Ti at the Σ3 (112)[1-10] symmetric tilt grain boundary in fcc Ir, substituting for Ir, 1.38 solute atoms per nm² by r²SCAN (remark: the solute's site lies off the boundary plane) → shortest Ti-Ir distance 2.67 Å, Bader charge of the Ti solute 1.61 e, expansion normal to the boundary, relative to the clean one 0.00 Å